{"compound": "bismuth aluminum oxide BiAlO3", "space_group": "P21/m", "method": "HSE", "ΔE_f [eV atom⁻¹]": -2.11}
{"compound": "IrRuLaAsP", "space_group": "C222", "method": "optB86b-vdW", "DOS within ~0.2 eV of E_F [states/eV per atom]": 0.480}
{"compound": "intermetallic LuIrAl", "space_group": "P-62m", "system": "(0001)-plane biaxial strain: -3.6%, cell clamped out of plane", "method": "PET-OMAD-S (machine-learned potential)", "min. optical phonon freq. at Γ (imag. as negative) [cm^-1]": 85.72}
{"compound": "C10H8N2S", "space_group": "P-1", "system": "at p = 1.5 GPa", "method": "HISS", "computed direct gap E_g,dir [eV]": 4.517, "reciprocal of the direction-averaged inverse hole effective mass [m_e]": 2.462}
{"compound": "yttrium ruthenium tin germanide Y3RuSn3Ge2", "space_group": "P-62m", "method": "GGA-PBEsol", "DOS within ~0.2 eV of E_F [states/eV per atom]": 0.539, "elastic tensor component C11 [GPa]": 90.46, "elastic tensor component C12 [GPa]": 104.7, "elastic tensor component C13 [GPa]": 57.41, "elastic tensor component C33 [GPa]": 158.9, "elastic tensor component C44 [GPa]": 39.59}
{"compound": "intermetallic Pd8Sn2Bi", "space_group": "C2/m", "method": "HISS", "atomic volume [Å3/atom]": 16.8}
{"compound": "V2Se3", "space_group": "C2/m", "method": "r2SCAN+D3(BJ)", "remark": "doubtful: the average over energy may be far from the value at the Fermi level itself, and can even change the other way", "DOS within ~0.2 eV of E_F [states/eV per atom]": 0.367}
{"compound": "Se2S", "space_group": "P1", "system": "(001)-plane biaxial strain: -3.6%, cell clamped out of plane", "method": "rev-vdW-DF2", "electron band mass [m_e]": 0.25}